hybrid DFT (HSE06) predicts that B on O's site in ZrSiO4 in I41/amd has a shortest B–Si bond length, q = -3 of 1.78 angstrom and a B dopant offset from the lattice site at q = -3 of 0.16 angstrom.